Calculated properties

MoCaB4 [P6/mmm, #191] / r2SCAN / elastic constant C11 524 GPa / elastic constant C12 44.0 GPa / elastic constant C13 77.9 GPa / elastic constant C33 380 GPa / elastic constant C44 175 GPa